First-principles data

* hydroxylated (001) face of monoclinic-phase ZrO2 bearing 7.5 bridging OH groups per square nanometer, surface Zr atom (bonded to 6 O, and to O of the adsorbate; 1.1 Å below the adsorbate-free surface's top heavy atom) beside reacted acetylacetone (enol) (split into C5H7O2 (on Zr) and H (on O)), adsorbate coverage of 0.93 per nm²: HSE06 ΔSCF on r2SCAN+rVV10 geometries (remark: its lab check passed, but had no case like this; other products may be lower; less sure for a transition metal in a compound) zirconium 3d5/2 core-electron binding energy shift (ΔCEBE) from the same level in the substrate 0.37 eV